Simulation summary

NH4LiPO3F [P21/c] was studied in r2SCAN+rVV10, where its hole mass (at 16° from the normal to the bc plane) equals 14 m_e and its hole mass (along b) equals 35 m_e.
Within r2SCAN+U, FeTaMoO6 [P42nm] is found to have a hole mass (in the ab plane) of 6.5 m_e.
Within r²SCAN, KGa(CO3)2 [R-3] is found to have a hole mass (in the ab plane) of 5.0 m_e.
SrMn3(P2O7)2 [P21/c] was studied in r2SCAN+U, where its hole mass (along c) equals 7.5 m_e and its hole mass (along b) equals 12 m_e.
Within r²SCAN, BaCaGe [Pnma] is found to have a hole mass (along b) of 0.54 m_e, a hole mass (along a) of 1.1 m_e and a hole mass (along c) of 2.8 m_e.
NaMgIrO4 [Imma] was studied in r²SCAN, where its hole mass (along b) equals 0.59 m_e and its hole mass (along a) equals 7.8 m_e.
K3Tl2Br5 [C2/m] was studied in r2SCAN+rVV10, where its hole mass (at 8° from the normal to the ab plane) equals 2.5 m_e, its hole mass (along b) equals 2.9 m_e and its hole mass (at 8° from a) equals 15 m_e.
TlAlSi3O8 [P-1] was studied in r²SCAN, where its hole mass (at 18° from the normal to the ac plane) equals 3.2 m_e, its hole mass (at 13° from [101]) equals 7.5 m_e and its hole mass (at 13° from [10−1]) equals 18 m_e.
LiHoS2 [R-3m] was studied in r²SCAN, where its hole mass (in the ab plane) equals 2.2 m_e and its hole mass (along c) equals 0.45 m_e.
Cs2RbSrF5 [Immm] was studied in r²SCAN, where its hole mass (along b) equals 7.4 m_e and its hole mass (along c) equals 9.5 m_e.
Sr2YMoO6 [P21/c] was studied in r2SCAN+U, where its hole mass (at 7° from the normal to the ab plane) equals 2.2 m_e, its hole mass (along b) equals 3.5 m_e and its hole mass (at 7° from a) equals 13 m_e.
Within r²SCAN, RaFeN3 [Cmcm] is found to have a hole mass (along a) of 2.0 m_e, a hole mass (along c) of 2.8 m_e and a hole mass (along b) of 41 m_e.
C11H18O3S2 [C2] was studied in r2SCAN+rVV10, where its hole mass (at 9° from the normal to the bc plane) equals 11 m_e and its hole mass (across that direction) equals 22 m_e.
Within r²SCAN, Ca2AlGeP [P21/m] is found to have a hole mass (along b) of 0.11 m_e, a hole mass (normal to the ab plane) of 0.89 m_e and a hole mass (along a) of 3.2 m_e.
Within r2SCAN+rVV10, NpCl4F [I4/m] is found to have a hole mass (in the ab plane) of 24 m_e.
C30H38N6O4 [P-1] was studied in r2SCAN+rVV10, where its hole mass (at 9° from the normal to the bc plane) equals 11 m_e and its hole mass (at 3° from b) equals 22 m_e.